Simulation summary

| Crystal | System | Theory | Remark | Result |
|---|---|---|---|---|
| the reaction Mo(N(CH3)2)4* + H* → Mo(N(CH3)2)3* + HN(CH3)2* on Mo(110) precovered with 11.4 H per nm² | 1.75 nm² cell | harmonic transition-state theory on r2SCAN+rVV10//rev-vdW-DF2 | the same calculation in rev-vdW-DF2 missed its lab check on clean surfaces' barriers; may be too fast, as any rise to the separated fragments isn't counted | lg(k_f/s⁻¹) at 200 °C, site-normalised, unit coverages -3.2; lg(k_f/s⁻¹) at 300 °C, site-normalised, unit coverages -0.4; lg(k_f/s⁻¹) at 400 °C, site-normalised, unit coverages 1.5 |
| reaction Ru(Me-amd)2(CO)2* → Ru(CH3NC(CH3)NCH2)(Me-amd)(CO)2* + H* on Ru(10-15) | Me-amd: N,N'-dimethylacetamidinate | harmonic transition-state theory on rev-vdW-DF2 | this method missed its lab check on barriers; DFT didn't follow the whole path | log10 k_fwd (s⁻¹) at 200 °C 7.2; log10 k_fwd (s⁻¹) at 300 °C 8.3; log10 k_fwd (s⁻¹) at 400 °C 9.1; log10 of the reverse rate constant in s⁻¹ at 300 °C, per site at unit coverages 3.5; log10 of the fraction of gas-phase collisions with the surface that lead to reaction at 300 °C 0.0 |